When tin substituting for germanium (SnGe) in monoclinic Ag₂HgGeSSe₃ (Cm, monoclinic) (1 in 4) is calculated with MS0 (remark: doubtful: it includes the strain energy of another functional's geometry), the substitution energy E_sub is -0.16 eV.